Simulation summary

rhombohedral Mo-Ni-Al compound MoNiAl10 in R-3, Fe-on-Ni substitution (Fe_Ni), 1 in 4 / LDA (remark: doubtful: it includes the strain energy of another functional's geometry) / energy of substitution -0.48 eV
rhombohedral S4Se3Zn7 in R3m, P-on-Se substitution (P_Se) (site 1 of 3), 1 in 9 / r2SCAN+rVV10 / energy of substitution 1.99 eV
CdSe in Fm-3m, Br substituting for Se, 1 in 16 / PET-OMat-S+D3(BJ) (machine-learned potential) / energy of substitution -0.77 eV
SnGe6Si9 in Pm, P substituting for Si (site 1 of 9), 1 in 18 / PBEsol / energy of substitution 0.23 eV
F2O2U, S-on-F substitution (S_F) in a sheet, 1 in 14 / SevenNet-0 (machine-learned potential) / energy of substitution 4.72 eV
Ba2YInSe5 in P21, Te substituting for Se (next to 1 Y), 1 in 20 / HSE06 / energy of substitution 0.81 eV
rhombohedral CMnN2 in R-3m, As-on-N substitution (As_N), 1 in 16 / HSE06 (remark: doubtful: it includes the strain energy of another functional's geometry) / energy of substitution 3.51 eV
hexagonal La-Pt-Ga compound LaPt6Ga4 in P-6m2, Hg-on-Ga substitution (Hg_Ga) (9-fold site), 1 in 12 / MACE-MPA-0 (machine-learned potential) / energy of substitution 2.41 eV